Computed values

We ran PBEsol on the band of the rock of CH3 bonded to N (mixed with the antisymmetric N-C stretch of CH3 bonded to N; skeletal bend at Hf bonded to N and six O; the 3rd highest in wavenumber of 3 such; one mode per cell) at the reacting site after the step SiMe3(NMe2) → SiMe3* + NMe2* on HfO2(-111) (monoclinic, clean surface) (supercell cross-section 1.3 nm²) (remark: such values missed their lab check in r2SCAN+rVV10; the product may have lower forms) and found that its harmonic normal-mode frequency is 1009 cm^-1.

We ran r²SCAN on the H_i–C_O complex in beta-Ga2O3 (charge -1, at a 3-fold site of O, Cs symmetry, local vibrational mode: the 2nd highest of 4, a bend or wag of H across its bond to C) and found that its mode frequency (harmonic) is 941 cm^-1 and its harmonic frequency with ¹³C substituted for ¹²C at the defect C atom is 928 cm^-1.

We ran HSE06 at r2SCAN's lattice on interstitial N next to interstitial N in 4H-SiC in P63mc (4H polytype, charge -2, Cs symmetry, local vibrational mode: the 3rd highest of 6 found about its light atoms, shared by the defect's N and N) (remark: further local modes may be missing) and found that its mode frequency (harmonic) is 1061 cm^-1.

We ran rev-vdW-DF2 on the band of the symmetric Hf-N stretch of N bonded to two C and Hf (mixed with the rock of CH3 bonded to N; one mode per cell) at the reacting site after the step Si-H* + Hf(NMe2)4 → Si-Hf(NMe2)3* + HNMe2 on H-terminated Si0.5Ge0.5(100)-(2×1) (one H per dimer atom) (supercell cross-section 1.2 nm²) (remark: one random arrangement of the alloy; the product may have lower forms) and found that its harmonic normal-mode frequency is 524 cm^-1.

We ran r2SCAN+rVV10 on the band of the bend of OH bonded to Si (the 3rd highest in wavenumber of 3 such; 4 modes per cell) at the reacting site before the step O-H* + SiMe3Cl → O-SiMe3* + HCl on amorphous SiO2 slab bearing 4.1 OH per square nanometer of surface (supercell cross-section 1.5 nm²) (remark: such values missed their lab check in r2SCAN+rVV10; one small patch, and a learned potential made the glass) and found that its harmonic vibrational frequency (intensity-weighted average) is 872 cm^-1.

We ran r2SCAN+rVV10 on the band of the bend of SiH bonded to three Si (4 modes per cell) at the reacting site after the step Cl* + H* → HCl(g) (at two bonded surface atoms (Ge-Cl and Ge-H)) on otherwise H-passivated (110) surface of Si (supercell cross-section 1.3 nm²) (remark: the product may have lower forms) and found that its harmonic vibrational frequency (intensity-weighted average) is 626 cm^-1 and its harmonic frequency of the deuterated isotopologue (D replacing H) is 468 cm^-1.

When the V_O–Al_Ga complex in InGaZnO4 in P2/m (Ga and Zn ordered in rows, charge +2, C1 symmetry, local vibrational mode: the highest of 4, mainly a stretch of O-Al) is calculated with RPBE at r2SCAN's lattice (remark: its lab check passed, but had no case like this; the structure may be metastable in r2SCAN), the mode frequency (harmonic) is 785 cm^-1.

We ran ωB97X-D3(BJ) on gaseous BHFCl⁻ (doublet, anion of: chlorofluoroborane) (remark: the ion is at best metastable) and found that its harmonic vibrational frequency of mode 1 of 6 (ascending order) is 317 cm^-1, its harmonic vibrational frequency of mode 2 of 6 (ascending order) is 551 cm^-1, its harmonic vibrational frequency of mode 3 of 6 (ascending order) is 814 cm^-1, its harmonic vibrational frequency of mode 4 of 6 (ascending order) is 989 cm^-1, its harmonic vibrational frequency of mode 5 of 6 (ascending order) is 1045 cm^-1 and its harmonic vibrational frequency of mode 6 of 6 (ascending order) is 2433 cm^-1.

We ran PBEsol on the band of the wag of NH2 bonded to Hf and Si (the 3rd highest in wavenumber of 3 such; one mode per cell) at the reacting site before the step N-HfCl3* + NH3 → N-HfCl2(NH2)* + HCl (earlier: HfCl4 binds at N-H and loses Cl as HCl) on β-Si3N4(0001) with 6.0 NH2 and 6.0 NH per nm² (1.5 nm² cell) (remark: such values missed their lab check in r2SCAN+rVV10; less sure, as it couples to atoms that were held) and found that its harmonic normal-mode frequency is 701 cm^-1.

When the band of the bend of GeH bonded to three Ge (4 modes per cell) at the reacting site before the step Si2H6(g) → Si2H5* + H* (at two bonded surface atoms (bare Ge and bare Ge)) on otherwise H-covered Ge(110) (1.4 nm² cell) is calculated with rev-vdW-DF2, the harmonic vibrational frequency (intensity-weighted average) is 539 cm^-1.

We ran r²SCAN on the H_i–N_O complex in rock-salt MgO (charge 0, C3v symmetry, local vibrational mode: the highest of 2, mainly a stretch of N-H) and found that its mode frequency (harmonic) is 3464 cm^-1, its wavenumber ν̃ in the harmonic approximation for ²H on the defect's H site is 2532 cm^-1 and its harmonic frequency ω with nitrogen-15 substituted for the defect's nitrogen-14 atom is 3456 cm^-1.

We ran rev-vdW-DF2 on the band of the C-C stretch of CH bonded to two C (mixed with the bend of CH bonded to two C; the 3rd highest in wavenumber of 3 such; one mode per cell) at the reacting site after the step aniline → NHPh* + H* (aniline dissociates at a bond to H) on bare Cu(111) (0.9 nm² cell) (remark: such values missed their lab check in r2SCAN+rVV10; the product may have lower forms) and found that its harmonic normal-mode frequency is 1014 cm^-1.